Computed values

When gaseous InMe(vinyl) (name: methyl(vinyl)indium) is calculated with ωB97M-V//ωB97X-D3(BJ), the In 5p share of the orbital emptied by vertical ionization is 39 %, the In 5s share of the orbital emptied by vertical ionization is 26 %, the C 2p share of the orbital emptied by vertical ionization is 19 %, the C 2s share of the orbital emptied by vertical ionization is 4 %, the H 1s share of the orbital emptied by vertical ionization is 4 % and the share of the orbital emptied by vertical ionization that lies outside the free atoms' occupied shells is 7 %.
When an O atom (bonded to 2 In, 1 Ga and 1 Zn; 3.83 Å from the defect) at interstitial H (charge +1; as a hydroxyl; nearest metals In at 2.6 Å, Zn at 2.6 Å, In at 2.6 Å, Ga at 2.7 Å and Zn at 2.9 Å) in amorphous InGaZnO4 (cooled at 3 K/ps) is calculated with LAK on r2SCAN geometries (remark: such values missed their lab check; a learned potential made the glass; includes a lasting rearrangement of the glass), the quadrupole coupling C_Q of ¹⁷O is -2.32 MHz.
We ran harmonic transition-state theory on r2SCAN+rVV10//rev-vdW-DF2 on formation of NH<sub>2</sub>* and HCl* from NH<sub>3</sub>* and Cl* on Ni-terminated δ-Ni<sub>2</sub>Si(100), axes chosen so that b < a < c (remark: the same calculation in rev-vdW-DF2 missed its lab check on barriers) and found that its log10 of the forward rate constant in s⁻¹ (200 °C, per site at unit coverages) is -1.7, its log10 of the forward rate constant in s⁻¹ (300 °C, per site at unit coverages) is 0.7, its log10 of the forward rate constant in s⁻¹ (400 °C, per site at unit coverages) is 2.4 and its log10 of the backward rate constant in s⁻¹ (300 °C, per site at unit coverages) is 10.7.
We ran one-shot HSE06 on r2SCAN+rVV10 orbitals and geometries on a slab model of the antipolar orthorhombic Pbca ZrO<sub>2</sub> (001) surface (free-standing, 2 cation layers) (indexed on a 10.1 × 5.3 × 5.1 Å cell, bare) (remark: not checked against measurements; the film left that phase as it relaxed, and what it became depends on the search) and found that its excess energy per surface area (mean of both faces, relative to the crystal) is 1.183 J/m² and its energy relative to the bulk monoclinic (P21/c) phase is 1032.5 meV per cation.
When the gas-phase reaction cyclo[C(CH3)(SiI3)CHCHCHCH] → cyclo[C(CH2)CHCHCHCH] + SiHI3 is calculated with PBE0-D3(BJ) (remark: the same calculation in ωB97M-V missed its lab check on main-group barriers), the activation enthalpy at 298 K (one step) is 307.2 kJ/mol and the activation entropy at 298 K and 1 bar (one step) is -1 J/(mol K).
We ran B2GP-PLYP-D3(BJ)//ωB97X-D3(BJ) on gaseous HfCl3(OAc) (name: (acetato)trichlorohafnium) (remark: not checked against measurements) and found that its vertical ionization energy is 11.33 eV, its adiabatic ionization energy is 10.34 eV, its vertical electron affinity is 0.25 eV, its adiabatic electron affinity is 0.80 eV and its anion vertical detachment energy is 2.30 eV.
We ran LAK on r2SCAN geometries on an O atom (bonded to 3 In and 1 Zn at 1.96 to 2.20 Å) in amorphous In-Ga-Zn oxide (In:Ga:Zn = 5:1:3) (defect-free, quenched sample 1) (remark: such values missed their lab check; a learned potential made the glass) and found that its quadrupole coupling C_Q of ¹⁷O is 1.18 MHz.
We ran transition-state theory on r2SCAN+rVV10 on the reaction O-H* + Ru(tmm)(CO)3 → O-Ru(CO)3(tmm·H)* (Ru(tmm)(CO)3 = tricarbonyl(trimethylenemethane)ruthenium) at a full inhibitor layer of trimethoxy(propyl)silane (bound by Si(nPr)(OMe)3 + H* → SiC5H13O2* + CH4O; 2.8 per nm²) on amorphous SiO<sub>2</sub> with 4.1 OH per 100 Å² of surface (1.45 nm² cell, gas at 10 Pa) (remark: not checked against measurements; an upper limit; from a constrained structure, not a true saddle; one patch of a glass that a learned potential made; the final products' energy is unknown; the slab has a lower form; the true top may be higher; with estimated vibrations) and found that its log10 of the net rate per site in s⁻¹, ignoring competing reactions (150 °C) is -23.7, its log10 of the net rate per site in s⁻¹, ignoring competing reactions (250 °C) is -19.5 and its log10 of the net rate per site in s⁻¹, ignoring competing reactions (350 °C) is -16.6.
We ran CCSD(T)//ωB97X-D3(BJ) on the gas-phase ion-pair formation e⁻ + RuCp(CO) → Ru(CO)⁺ + Cp⁻ + e⁻ (remark: not checked against measurements; some of this molecule's thresholds have a large triples correction) and found that its thermochemical threshold energy at 0 K is 9.55 eV.
When an O atom (bonded to 4 In; 3.52 Å from the defect) at interstitial H (charge +1; as a hydroxyl; nearest metals In at 2.7 Å, In at 2.7 Å, In at 2.8 Å, In at 3.1 Å and In at 3.3 Å) in amorphous In2O3 is calculated with r²SCAN (remark: such values missed their lab check; a learned potential made the glass; includes a lasting rearrangement of the glass), the quadrupole coupling C_Q of ¹⁷O is -2.41 MHz and the field-gradient asymmetry η is 0.55.
We ran RPBE ΔSCF on r2SCAN+rVV10 geometries on a surface Cu atom (bonded to 9 Cu, and to N of the adsorbate; 0.1 Å above the adsorbate-free surface's top heavy atom) beside reacted N2O (split into N2 (on Cu) and O (on Cu)) on bare Cu(111) surface (coverage 1.14 per nm²) (remark: other products may be lower) and found that its core-level Cu 2p3/2 binding energy (from the Fermi level, calibrated to one measured line) is 932.84 eV and its core-level Cu 2p3/2 binding-energy shift (relative to the substrate's own line) is 0.03 eV.
When the (10-12) surface plane of NbSi<sub>2</sub> in P6<sub>4</sub>22 (outer planes as cut: NbSi/Nb/NbSi/Si at depths of 0.0/0.5/0.9/1.3 Å) is calculated with RPBE//rev-vdW-DF2 (remark: not checked against measurements), the work function is 3.6 eV. Measurements on NbSi2 (P6222) find a work function of 4.18 eV (298 K).
When wurtzite AlN alloyed with Ca and Ti at 8.33% and 8.33% of the cation sites, respectively (stress-free, one quasi-random Al40Ca4Ti4N48 cell) is calculated with HSE, the longitudinal sound speed along c at open circuit is 9.90 km/s.
We ran harmonic transition-state theory on RPBE//rev-vdW-DF2 on the reaction CH3OH* → CH2OH* + H* on Mo(110) precovered with 6.2 Br per nm² (1.12 nm² cell) and found that its log10 of the forward rate constant in s⁻¹ (200 °C) is 0.5, its log10 of the forward rate constant in s⁻¹ (300 °C) is 2.5, its log10 of the forward rate constant in s⁻¹ (400 °C) is 4.0 and its log10 of the backward rate constant in s⁻¹ (300 °C, per site at unit coverages) is 4.5.
When the reaction Rh(Me-amd)(CO)2(g) → Rh(s) + 1/2 CH3NC(CH3)NCH2(g) + HCN(g) + 2 CO(g) + CH4(g) (Me-amd: N,N'-dimethylacetamidinate) is calculated with ωB97M-V with measured sublimation enthalpies (remark: this method missed its lab check), the reaction enthalpy at 298 K is 1.04 eV.
When a shorted ferroelectric capacitor with P4mm PbTiO<sub>3</sub>(001) meeting the terminal Ni plane of NiAl(001) at both interfaces (17 cation planes thick, ending in TiO2, CsCl-type NiAl strained to fit the film, abrupt single-domain model, planes counted from the interface that the polarization points away from) is calculated with r2SCAN+rVV10 (remark: not checked against measurements), the mean cation Bader charge in cation plane 13 is 2.30 e, the mean cation Bader charge in cation plane 14 is 1.43 e, the mean cation Bader charge in cation plane 15 is 2.28 e, the mean cation Bader charge in cation plane 16 is 1.43 e and the mean cation Bader charge in cation plane 17 is 2.02 e.
When the gas-phase ion-pair formation e⁻ + ScEtCl2 → ScEtCl⁺ (rearranged) + Cl⁻ + e⁻ is calculated with ωB97M-V//ωB97X-D3(BJ) (remark: not checked against measurements), the thermochemical threshold energy at 0 K is 7.93 eV.
When Y-doped polar orthorhombic Hf<sub>0.5</sub>Zr<sub>0.5</sub>O<sub>2</sub> (Pca2₁) with Y on 12.5% of cation sites and charge-compensating vacancies on 3.12% of O sites ((001) film at 0% biaxial strain, one quasi-random Hf14Zr14Y4O62 cell) is calculated with r2SCAN+rVV10, the effective coordination number of Y is 6.8, the mean bond length of Y is 2.287 Å, the effective coordination number of Hf is 6.5, the mean bond length of Hf is 2.121 Å, the effective coordination number of Zr is 6.6 and the mean bond length of Zr is 2.143 Å.
We ran r2SCAN on r2SCAN+rVV10 geometries on a Cl atom (bonded to 3 F, and to N of the surface) of intact adsorbed ClF3 on a-Si<sub>3</sub>N<sub>4</sub> surface at coverages of 4.3 nm⁻² for NH<sub>2</sub> and 4.3 nm⁻² for NH (coverage 0.86 per nm²) (remark: one small patch, and a learned potential made the glass; the surface is metastable, as it has a lower form; at best metastable, as a reacted form is lower) and found that its Bader charge of Cl (ground state) is 1.06 e.
When a surface Si atom (bonded to O and 2 Si, and to N of the adsorbate; 1.4 Å below the adsorbate-free surface's top heavy atom) beside reacted Sn(NMe2)4 (split into C6H19N3Sn (with H from the slab, on Si) and C2H6N (on Si)) on Si(100)-(2×1) with every dimer capped by one OH and one H, the OH groups aligned on one side of the row (coverage 0.85 per nm²) is calculated with r2SCAN ΔSCF on r2SCAN+rVV10 geometries (remark: its lab check passed, but had no case like this; other products may be lower), the core-level Si 2p3/2 binding energy (from the vacuum level of the adsorbate-free surface, calibrated to one measured line) is 104.97 eV, the core-level Si 2p3/2 binding-energy shift (relative to the substrate's own line) is 1.40 eV, the initial-state part of the Si 2p3/2 shift (relative to the substrate's own line) is 0.76 eV and the final-state (screening) part of the Si 2p3/2 shift (relative to the substrate's own line) is 0.64 eV.
We ran r²SCAN on Ti substituting for Hf in a TiN(001)/monoclinic HfO<sub>2</sub>(010)/TiN(001) stack carrying 7.5 extra O atoms per nm² (2.9 Å from the electrode's outer plane at interface 1, at a site bonded to 7 O, 9.4×10¹³ per cm²) (remark: one site in one model) and found that its number of Bader electrons that the electrode gains from the defect is -0.01, its length of the Ti atom's shortest bond, to O is 1.92 Å and its Bader charge of the Ti atom is 2.32 e.
When an O atom (bonded to 2 In and 1 Ga; 2.68 Å from the defect) at interstitial H (charge -1; as a hydroxyl; nearest metals Ga at 2.5 Å, Ga at 2.6 Å, In at 2.8 Å, Ga at 3.1 Å and Ga at 3.1 Å) in amorphous mixed oxide of indium, gallium and zinc in the atomic proportions 2:1:1 is calculated with r²SCAN (remark: not checked against measurements; a learned potential made the glass; it may ionize in a larger cell; metals trap two of the electrons, and in HSE06 such forms are almost never as stable as charge +1; includes a lasting rearrangement of the glass; without the cell's charged background, about 0.2 eV higher per unit of positive charge; with the core hole its sign may differ), the initial-state O 1s binding-energy shift (relative to its element's mean in the defect-free film) is 0.06 eV and the initial-state O 1s binding-energy shift (relative to the same atom without the defect) is -0.31 eV.
We ran LAK on r2SCAN geometries on an O atom (bonded to 1 In, 1 Ga and 2 Zn; 3.41 Å from the defect) at an O vacancy holding two H (charge +2; as one H on metal and a hydroxyl; the missing O was bonded to 1 In, 2 Ga and 1 Zn; nearest metals Zn at 1.8 Å, In at 2.0 Å, Ga at 2.4 Å, Ga at 2.8 Å and Ga at 3.2 Å) in amorphous In-Ga-Zn oxide (In:Ga:Zn = 1:2:1) (remark: such values missed their lab check; a learned potential made the glass; includes a lasting rearrangement of the glass) and found that its quadrupole coupling C_Q of ¹⁷O is 3.16 MHz.
We ran HSE06 on r2SCAN geometries on a Ga atom (bonded to 4 O at 1.79 to 1.83 Å) in amorphous indium gallium oxide with an atomic In:Ga ratio of 1:1 (defect-free, quenched sample 2) (remark: such values missed their lab check; a learned potential made the glass) and found that its quadrupole coupling C_Q of ⁷¹Ga is 12.9 MHz.
We ran LAK on r2SCAN geometries on an H atom (neighbours Ga at 1.56 Å (which has 3 O), Zn at 1.95 Å (4 O); nearest O at 2.40 and 2.62 Å) at an O vacancy holding one H (charge 0; as H on metal; the missing O was bonded to 2 Ga and 1 Zn; nearest metals Zn at 1.6 Å, Ga at 1.9 Å, Ga at 2.2 Å, Zn at 3.3 Å and Zn at 3.6 Å) in amorphous gallium zinc oxide with an atomic Ga:Zn ratio of 2:1 (remark: not checked against measurements; a learned potential made the glass; this form is never the stable one in HSE06) and found that its isotropic ¹H hyperfine coupling is 6.7 MHz, its principal ¹H hyperfine value (smallest in size) is 5.1 MHz, its principal ¹H hyperfine value (middle in size) is 5.9 MHz and its principal ¹H hyperfine value (largest in size) is 9.1 MHz.
When an interstitial nickel atom in α-GaN (charge +1, spin 1/2, about Cs symmetry, nucleus: Ga with 4 N at 1.90 to 2.10 Å and 1 Ni at 2.31 Å, 2.31 Å from the atom with the most spin, mean of 2 alike) is calculated with HSE (remark: the isotropic part lacks core polarization), the principal ⁶⁹Ga hyperfine value (smallest in size) is -28.0 MHz, the principal ⁶⁹Ga hyperfine value (middle in size) is -35.9 MHz and the principal ⁶⁹Ga hyperfine value (largest in size) is -37.8 MHz.
We ran scalar-relativistic ωB97M-V on an isolated neutral Cr–Sn atom pair (lowest electronic state found, relative to the separate atoms) (remark: not checked against measurements) and found that its interaction energy (2.2 Å apart) is -0.197 eV and its interaction energy (2.4 Å apart) is -1.015 eV.
When the gas-phase ligand exchange GaF3 + Si2H6 → GaHF2 + SiH3SiH2F is calculated with transition-state theory with Eckart tunneling on ωB97M-V//ωB97X-D3(BJ) (remark: not checked against measurements; overstated, as the saddle lies below the reactants), the log10 of the reaction probability per collision (100 °C, high-pressure limit) is -5.2, the log10 of the reaction probability per collision (200 °C, high-pressure limit) is -5.1, the log10 of the reaction probability per collision (300 °C, high-pressure limit) is -5.0 and the log10 of the reaction probability per collision (400 °C, high-pressure limit) is -4.9.
We ran HSE06 on r2SCAN geometries on boron-doped 4H-SiC (P6_3mc) containing 3.0×10²¹ cm⁻³ of substitutional B_C (6.25% of that sublattice) (periodic array of neutral dopants, site beside 4 Si (quasi-cubic), at the undoped r2SCAN lattice, site symmetry 3m, no spin-orbit coupling) (remark: not checked against measurements; another form is close in energy, and other methods may prefer it; its carriers are neither clearly free nor bound) and found that its magnetic moment per dopant is 0.78 μB, its magnetic moment on B is 0.19 μB and its magnetic moment on B's neighbors is 0.13 μB.
When CInZr<sub>2</sub> MAX phase (r2SCAN structure) is calculated with r²SCAN, the product ρλ of resistivity and mean free path (constant mean free path, along a) is 16.1 ×10⁻¹⁶ Ω m², the product ρλ of resistivity and mean free path (constant mean free path, along c) is 77.1 ×10⁻¹⁶ Ω m² and the product ρλ of resistivity and mean free path (constant mean free path, from the conductivity's mean over directions) is 21.8 ×10⁻¹⁶ Ω m².
We ran r2SCAN+rVV10 on a full inhibitor layer of dichlorodimethylsilane (bound by SiMe2Cl2 → SiC2H6* + 2 Cl*) on pristine W(110) (1.48 nm² cell, 2.0 molecules per nm²) (remark: this method missed its lab check on layers' densities and losses; its electronic state is in doubt) and found that its mean reaction energy per molecule is -3.46 eV and its reaction energy of putting back the most weakly held molecule is -3.30 eV.
When gaseous RuF(OH)⁻ (quartet, anion of: fluoro(hydroxo)ruthenium) is calculated with ωB97X-D3(BJ), the Hirshfeld charge on the Ru atom is -0.12 e, the Hirshfeld charge on the F atom is -0.46 e, the Hirshfeld charge on the hydroxo ligand is -0.42 e, the Hirshfeld spin population on the Ru atom is 2.75, the Hirshfeld spin population on the F atom is 0.12 and the Hirshfeld spin population on the hydroxo ligand is 0.14.